Simulation summary

## SrWO4 (strontium tungstate) (#13)
PBEsol results
closest interatomic contact involving tungsten: 1.780 Å